{"compound": "dried amorphous SiO2 surface with strained, exposed Si and a free OH density of 1.4 nm⁻²", "system": "C atom (in C2H4O; bonded to 3 H and C) of reacted MeCHO (inserted into a surface Si-O bond), coverage 0.69 per nm²", "method": "HSE06 ΔSCF on r2SCAN+rVV10 geometries", "remark": "not checked against measurements; one small patch, and a learned potential made the glass; the surface is metastable, as it has a lower form; other products may be lower", "core-level C 1s binding-energy shift (relative to C bonded to 3 H and C in gaseous MeCHO) [eV]": -1.05}
{"compound": "clean monoclinic HfO2(-111) slab", "system": "C atom (bonded to 3 H and C) of intact adsorbed EtSH, coverage 0.76 per nm²", "method": "PBEsol ΔSCF on r2SCAN+rVV10 geometries", "remark": "not checked against measurements; at best metastable, as a reacted form is lower", "binding-energy shift of the C 1s photoelectron peak relative to C attached to 3 H and one C in gaseous ethanethiol [eV]": -0.74}